Calculated properties

We ran rVV10 on ZrS3 [P21/m] (+1% biaxial strain in the (001) plane) and found that its min. optical phonon freq. at Γ (imag. as negative) is 76.06 1/cm.
We ran DFT (PBEsol) on Ta5C6 [P63/mcm] and found that its formation enthalpy is -0.20 eV per atom.
When NaCuHfN2 [P-4m2] is calculated with DFT (PBEsol) (remark: doubtful), the relative permittivity ε_r (electronic contribution, averaged over directions) is 6.750 and the long-wavelength index of refraction (isotropic average) is 2.598.
We ran PET-OMat-S (machine-learned potential) on Fe2Pt3Ni3 [P4mm] and found that its min. optical phonon freq. at Γ (imag. as negative) is 94.78 1/cm.
We ran MACE-MPA-0+D3(BJ) (machine-learned potential) on ordered In0.5Al0.5As0.5Sb0.5 [Pmm2] and found that its volume per atom is 28.4 Å³ per atom.
When hafnium germanate [Cmmm] is calculated with DFT-LDA, the unit cell dimension a is 6.454 Å, the length of lattice vector b is 6.576 Å, the c lattice constant is 3.023 Å, the mass density is 8.157 g/cm³ and the mean nearest-neighbour distance is 1.922 Å.
We ran DFT (PBEsol) on ordered AlAs0.5Sb0.5 [P-4m2] and found that its min. optical phonon freq. at Γ (imag. as negative) is 73.58 1/cm.
When Ba2SrSi6 [P-3m1] ((10-10) biaxial strain, ε = -1.5%) is calculated with DFT (PBEsol), the c lattice constant is 15.21 Å, the mass density is 4.159 g/cm³, the mean nearest-neighbour distance is 2.664 Å, the shortest Sr–X distance (X in the first shell) is 3.123 Å, the distance from strontium to the furthest atom in its first coordination sphere is 3.137 Å and the ε_zz (z normal to the (10-10) plane) is 1.047 %.